When the orthorhombic Bi₂O₂S (0 1 0) surface (Pnnm, orthorhombic) is calculated with r2SCAN+rVV10 (remark: may be polar), the surface energy is 1.55 J/m².
When the (010) surface of Mg3Zn8AlTe12 (P1) is calculated with r2SCAN (remark: may be polar), the surface energy is 0.38 J/m².
When the cubic MgPd₂Al (2 2 1) surface (Fm-3m, cubic) is calculated with r2SCAN, the surface energy is 1.42 J/m².
When the triclinic ZrBr₂ (0 1 0) surface (P-1, triclinic) is calculated with r2SCAN+rVV10, the surface energy is 0.21 J/m².
When the 4H-BaGeO₃ (10-12) surface is calculated with r2SCAN (remark: may be polar), the surface energy is 1.72 J/m².
When the tetragonal KAuO (0 0 1) surface (I4/mmm, tetragonal) is calculated with r2SCAN, the surface energy is 0.31 J/m².
We ran r2SCAN on the monoclinic Co₁₉Si₈B₄ (1 1 -1) surface (C2, monoclinic) and found that its surface energy is 2.42 J/m².
We ran r2SCAN on the tetragonal KNi₂P₄ (1 1 0) surface (I4/mmm, tetragonal) (spin-paired calculation) and found that its surface energy is 0.59 J/m².
We ran r2SCAN+rVV10 on the α-LiGaO₂ (10-14) surface and found that its surface energy is 1.08 J/m².
When the (010) surface of Ba2ScIrO3 (Cmcm) is calculated with r2SCAN, the surface energy is 0.60 J/m².
When the monoclinic Be₂GaSi₂N₅ (5 3 0) surface (Cc, monoclinic) is calculated with r2SCAN (remark: may be polar), the surface energy is 2.28 J/m².
We ran r2SCAN on the tetragonal ordered Hf₀.₇₅Zr₀.₂₅O₂ (1 1 4) surface (I-42m, tetragonal) and found that its surface energy is 1.33 J/m².
When the (01-15) surface of MnCu3P2 (R-3m) is calculated with r2SCAN, the surface energy is 0.63 J/m².
We ran r2SCAN on the tetragonal Co₃In₆Te (1 0 1) surface (I4/mmm, tetragonal) and found that its surface energy is 0.84 J/m².
When the cubic Sr₅Cu₆O₈ (1 0 0) surface (Im-3m, cubic) is calculated with r2SCAN (remark: may be polar), the surface energy is 0.76 J/m².
We ran r2SCAN on the orthorhombic La₃AlC (1 0 1) surface (Imma, orthorhombic) and found that its surface energy is 0.76 J/m².
We ran r2SCAN on the (103) surface of W2Si3 (I4/mmm) and found that its surface energy is 1.87 J/m².
We ran r2SCAN on the orthorhombic ZrNi₂Zn₃ (0 1 1) surface (Imm2, orthorhombic) (spin-paired calculation) and found that its surface energy is 1.74 J/m².
When the hexagonal YZr₂TaSnC₃ (0001) surface (P6₃mc, hexagonal) is calculated with r2SCAN, the surface energy is 1.64 J/m².
When the cristobalite SiO₂ (1 0 1) surface (P4₁2₁2, tetragonal) is calculated with r2SCAN, the surface energy is 0.66 J/m². In the lab, SiO2 (amorphous) shows a mean surface energy of 0.26 J/m² (siloxane (Si-O-Si) surface).
When the hexagonal YSc₂ (11-22) surface (P6/mmm, hexagonal) is calculated with r2SCAN, the surface energy is 1.16 J/m².
We ran r2SCAN on the orthorhombic TiW₄C₅ (0 0 1) surface (Amm2, orthorhombic) and found that its surface energy is 3.13 J/m².
When the (100) surface of Ba3Pd2 (Pnnm) is calculated with r2SCAN (remark: perhaps lowered by a distortion), the surface energy is 0.53 J/m².
We ran r2SCAN+rVV10 on the tetragonal Zr₂Si (1 1 0) surface (I4/mcm, tetragonal) and found that its surface energy is 2.54 J/m².
When the trigonal InSb₂Se₃S₃ (10-11) surface (P-31m, trigonal) is calculated with r2SCAN+rVV10, the surface energy is 0.28 J/m².
We ran PBEsol on the monoclinic Bi₂Si₂O₇ (1 1 0) surface (C2/m, monoclinic) and found that its surface energy is 0.63 J/m².
We ran r2SCAN+rVV10 on the (001) surface of BiCdO2Br (P4mm) and found that its surface energy is 0.60 J/m².
We ran r2SCAN on the hexagonal Zr₄InAl₃C₅Bi₂ (0001) surface (P-6m2, hexagonal) and found that its surface energy is 0.18 J/m².
When the monoclinic ordered Na₀.₅Li₁.₅RhO₃ (1 0 -1) surface (C2/m, monoclinic) is calculated with r2SCAN, the surface energy is 0.96 J/m².
We ran r2SCAN on the tetragonal Ti₂MnCu₂Hg₂ (0 0 1) surface (I4/mmm, tetragonal) and found that its surface energy is 0.70 J/m².
We ran r2SCAN on the rhombohedral NiCo₃Sn₆Te₆ (01-12) surface (R-3, rhombohedral) and found that its surface energy is 0.68 J/m².
When the trigonal Sc₃MgCu₈ (11-20) surface (P3m1, trigonal) is calculated with r2SCAN, the surface energy is 1.67 J/m².